DFT results

pair of neutral Se and Mo atoms in vacuum, unrestricted formalism, lowest electronic state obtained / scalar-relativistic r²SCAN / net number of unpaired spins (2 Å apart): 4 / net number of unpaired spins (2.2 Å apart): 4
polar dissociation of an isolated BiH<sub>3</sub> molecule to BiH<sub>2</sub>⁺ and H⁻ by electron impact / B2GP-PLYP-D3(BJ)//ωB97X-D3(BJ) (remark: not checked against measurements) / thermochemical threshold energy at 0 K: 10.02 eV
an isolated pair of neutral Te and Hg atoms, lowest electronic state found, spin-unrestricted / scalar-relativistic r²SCAN (remark: spin-contaminated, so the true ground state's may differ) / net number of unpaired spins (0.7 Å apart): 0.00
4H-silicon carbide, defect pair of an interstitial oxygen atom and carbon-site fluorine, 4H polytype, charge 0, spin 1/2, on the quasi-cubic site of C, about Cs symmetry, nucleus: Si with 4 C at 1.88 to 1.92 Å, 2.85 Å from the atom with the most spin, mean of 2 alike / DD-PBE0 on HSE06 geometries (remark: probably depends on the cell's size; the isotropic part lacks core polarization) / isotropic ²⁹Si hyperfine coupling a: -29.3 MHz / axial ²⁹Si hyperfine coupling b (A∥ = a + 2b): -2.49 MHz
Si(CH<sub>3</sub>)<sub>2</sub>(CHCH<sub>2</sub>)* on Al-terminated θ-CuAl<sub>2</sub>(001) / optB88-vdW//rev-vdW-DF2 (remark: the same calculation in rev-vdW-DF2 missed its lab check) / formation energy (against CH4(g), SiH4(g) and H2(g)): 1.48 eV
dissociation of aqueous [NbOF<sub>2</sub>(OH)(H<sub>2</sub>O)<sub>2</sub>] into H⁺ and [NbOF<sub>2</sub>(OH)<sub>2</sub>(H<sub>2</sub>O)]⁻ / r²SCAN-D4/SMD//B3LYP-D4 with no outer waters and a literature proton hydration energy (remark: the same calculation in ωB97M-V/SMD missed its lab check; the method's mean absolute error on like measurements is 4.0 log units) / pKa at 25 °C: 4.2
gas-phase reaction BMe3 → BMe2 + Me / a collision-limit estimate on ωB97M(2)//PBE0-D3(BJ) (remark: not checked against measurements) / log10 of an upper bound on the high-pressure rate constant in s⁻¹ (200 °C): -29.5 / log10 of an upper bound on the high-pressure rate constant in s⁻¹ (300 °C): -21.0 / log10 of an upper bound on the high-pressure rate constant in s⁻¹ (400 °C): -15.0
clean Ru(0001), reaction RuCp2 → C10H9Ru* + H* (by C-H scission; RuCp2 = bis(cyclopentadienyl)ruthenium) at a full inhibitor layer of acetic acid (bound by AcOH → C2H3O2* + ½ H2; 7.6 per nm²), less one molecule per cell,, lateral cell area 1.57 nm², under 10 Pa of gas / transition-state theory on rev-vdW-DF2//r²SCAN+rVV10 (remark: not checked against measurements; with estimated vibrations) / Arrhenius activation energy of the reaction from the adsorbed state (250 °C): 2.74 eV / log10 of the rate constant of the reaction from the adsorbed state in s⁻¹ (250 °C): -14.3 / log10 of the reverse rate constant in s⁻¹ (250 °C): 11.7 / log10 of the reaction probability per collision (250 °C): -27.8
clean Cu(111), reaction Hf(NMe2)4 → Hf(NMe2)3* + NMe2* (Hf(NMe2)4 = tetrakis(dimethylamido)hafnium) at a full inhibitor layer of methanethiol (bound by MeSH → CH3S* + ½ H2; 6.1 per nm²), less one molecule per cell,, in-plane cell area 1.48 nm² / r²SCAN+rVV10 (remark: not checked against measurements; the inhibitors move aside, over an unknown barrier) / transition-state energy (relative to the separated reactants): -0.14 eV / activation barrier (from the adsorbed state): 0.65 eV / reaction energy (from the separated reactants to the adsorbed products): -0.32 eV
pair of neutral He and Zn atoms in vacuum, lowest state found, a positive value means Zn is the positive end of the dipole / scalar-relativistic r²SCAN / dipole moment (0.6 Å apart): -3.70 D / dipole moment (0.7 Å apart): -4.24 D / dipole moment (0.8 Å apart): -4.47 D / dipole moment (0.9 Å apart): -4.46 D / dipole moment (1 Å apart): -4.32 D / dipole moment (1.1 Å apart): -4.11 D
a-InGaZnO<sub>4</sub>, O atom (bonded to 1 In and 2 Zn; 2.33 Å from the defect) at an O vacancy holding one H (charge -1; as H on metal; the missing O was bonded to 1 In, 1 Ga and 1 Zn; nearest metals Ga at 1.8 Å, Zn at 2.1 Å, In at 2.6 Å, Zn at 2.7 Å and Zn at 3.3 Å) / r2SCAN (remark: not checked against measurements; a learned potential made the glass; it may ionize in a larger cell; metals trap two of the electrons, and in HSE06 such forms are almost never as stable as charge +1; includes a lasting rearrangement of the glass; without the cell's charged background, about 0.2 eV higher per unit of positive charge; with the core hole its sign may differ) / initial-state O 1s binding-energy shift (relative to its element's mean in the defect-free film): -0.38 eV / initial-state O 1s binding-energy shift (relative to the same atom without the defect): 0.37 eV
the aqueous cleavage of the Si-Si bond of Si(AsH2)(SiH3)(OH)-SiH3 (a cluster model of silicon with arsenic) by OH⁻, 3 further explicit waters, etchant at 1 mol/L, associative path / ωB97M-V/C-PCM//B3LYP-D4 (remark: this method missed its lab check) / Gibbs energy of the reactant complex relative to the separated reactants (25 °C): -17.2 kJ/mol / Gibbs energy of the first transition state relative to the separated reactants (Si-O forms, 25 °C): 32.2 kJ/mol / Gibbs energy of the first intermediate relative to the separated reactants (adduct, 25 °C): -9.6 kJ/mol / Gibbs energy of the second transition state relative to the separated reactants (Si-Si breaks, 25 °C): 8.9 kJ/mol / Gibbs energy of the second intermediate relative to the separated reactants (with the bond broken and a new group on the center, 25 °C): -11.9 kJ/mol / Gibbs energy of the third transition state relative to the separated reactants (H transfer, 25 °C): -11.6 kJ/mol
Σ5 (001) twist grain boundary in CsCl-type RuAl / r²SCAN + Landauer transport (remark: this method missed its lab check on pure metals' clean boundaries; a lower structure may exist) / specific resistance: 2.65 fΩ m² / mean electron reflection probability: 77.0 % / Landauer conductance per area: 0.2910 ×10¹⁵ S/m²
B-site In substitutional in a freestanding hexagonal BN sheet / rev-vdW-DF2 (remark: the electrons may not be bound; the conduction band edge is a weakly bound state; such values missed their lab check) / transition level below conduction band (-1/-2): -0.79 eV
the gas-phase reaction TaCl4(NH2) → TaCl4 + NH2 / PBE0-D3(BJ) / Ta-N distance to the leaving ligand in the reactant: 1.941 Å / total Wiberg-Mayer bond order to the leaving ligand: 1.16 / relaxed force constant of the bond that breaks: 405 N/m / Bader charge on the leaving ligand in the reactant: -0.43 e / electronic dissociation energy to unrelaxed fragments: 433 kJ/mol
amorphous In-Zn mixed oxide with a molar In-to-Zn ratio of 1:1, O atom (bonded to 1 In and 2 Zn; 3.83 Å from the defect) at an O vacancy holding two H (charge +2; as one H on metal and a hydroxyl; the missing O was bonded to 2 In and 1 Zn; nearest metals Zn at 1.9 Å, In at 2.0 Å, In at 2.3 Å, In at 3.2 Å and In at 3.4 Å) / HSE06 on r²SCAN geometries (remark: such values missed their lab check; a learned potential made the glass) / quadrupole coupling C_Q of ¹⁷O: 3.63 MHz
Si(111), with one H on each top Si atom, etch step (*Si)GeH2Cl → *SiH + GeHCl(g) (GeHCl leaving), 1.15 nm² cell / r²SCAN+rVV10 (remark: the saddle covers only part of the step) / zero-point correction to the activation barrier: -0.07 eV
Sr<sub>2</sub>TiO<sub>4</sub> in the Ruddlesden-Popper structure, (001)-oriented film under -1% biaxial strain, space group I4/mmm / HSE06 on r²SCAN+rVV10 geometries (remark: not checked against measurements) / computed band gap: 3.62 eV
hydroxylated low-quartz SiO<sub>2</sub>(0001) with 9.7 geminal Si-OH per nm², etch step (*O)2Si(OH)2 + HF(g) → (*O)2SiF(OH) + H2O(g) (HF replacing OH), 1.44 nm² slab cell / transition-state theory on ωB97M-V//r²SCAN+rVV10 with a CCSD(T) cluster correction (remark: r2SCAN+rVV10 missed its lab check on barriers) / log10 of the rate of crossing the barrier in s⁻¹ (from the gas at 1 Torr, per free site, 25 °C): -11.4 / log10 of the rate of crossing the barrier in s⁻¹ (from the gas at 1 Torr, per free site, 250 °C): -5.6 / log10 of the rate of crossing the barrier in s⁻¹ (from the gas at 1 Torr, per free site, 600 °C): -2.5 / log10 of the rate constant of crossing the barrier in s⁻¹ (from the adsorbed state, 25 °C): -8.1 / log10 of the rate constant of crossing the barrier in s⁻¹ (from the adsorbed state, 250 °C): 0.7 / log10 of the rate constant of crossing the barrier in s⁻¹ (from the adsorbed state, 600 °C): 5.3
SrIn<sub>3</sub> intermetallic (No. 194), r2SCAN lattice parameters and atomic positions / r²SCAN + Boltzmann transport with a constant relaxation time (remark: this method missed its lab check on Hall coefficients for a constant mean free path) / ordinary weak-field Hall coefficient at 295 K (negative if electron-like) (field along a): 0.453 ×10⁻¹⁰ m³/C / ordinary weak-field Hall coefficient at 295 K (negative if electron-like) (field along c): 6.17 ×10⁻¹⁰ m³/C / ordinary weak-field Hall coefficient at 295 K (negative if electron-like) (averaged over directions): 2.36 ×10⁻¹⁰ m³/C
zinc-blende SiGe, silicon-site selenium, ordered alloy, total magnetic moment 0 μB for q = +2 and 1 μB for q = +1 / r2SCAN (remark: this method missed its lab check) / transition level above valence band (+2/+1): 0.15 eV / transition level below conduction band (+2/+1): 0.63 eV
one V atom on free-standing monolayer 1H-WSe2 with one W vacancy / rev-vdW-DF2 on r²SCAN+rVV10 geometries (remark: not checked against measurements; a trap on the path costs more to leave; from below, a trap on the path costs more to leave; leaving the opening costs more; this method shows no barrier at that structure) / barrier to pass through the sheet from where it lands (from above): -0.04 eV / barrier to pass through the sheet from where it lands (from below): -0.04 eV
gaseous InCl2(NEtMe), name: dichloro(ethylmethylamido)indium / ωB97M-V//ωB97X-D3(BJ) (remark: not checked against measurements; the ion is at best metastable) / adiabatic ionization energy: 7.94 eV
NiAl(110) at zero adsorbate coverage, etch step NF3(g) → F (on 1 Al) + 2 F (each on 2 Al) + N (on 2 Al and 2 Ni) (NF3 breaking its N-F bond), 0.92 nm² slab cell / r²SCAN+rVV10 / zero-point correction to the activation barrier (from the adsorbed state): -0.04 eV / zero-point correction to the transition-state energy (relative to the separated reactants): -0.04 eV / zero-point correction to the adsorption energy before reaction: 0 eV / zero-point correction to the reaction energy (from the separated reactants to the product): -0.01 eV